Simulation summary

Task: estimate the PBE result for ordered Hg0.5Cd0.5Te in P6_3mc, #186.
Answer: formation enthalpy -0.30 eV per atom

Task: estimate the LAK result for ordered Zr0.5Ti0.5Si in Pmmm, #47.
Answer: N(E) within ~0.2 eV of EF 0.441 states/eV per atom

Task: estimate the PET-OMat-S (machine-learned potential) result for PtCd2 in Fm-3m, #225.
Answer: Hill shear modulus 11.33 GPa, E_Hill 32.49 GPa, c11 95.41 GPa, c12 75.29 GPa and c44 12.27 GPa

Task: estimate the MACE-MPA-0 (machine-learned potential) result for CrMnTe2 in Pmma, #51 (started as Pmc21) (remark: doubtful: it relaxed to a cell whose proportions differ from the given one's by over 8%).
Answer: mean atomic volume 23.6 Å3/atom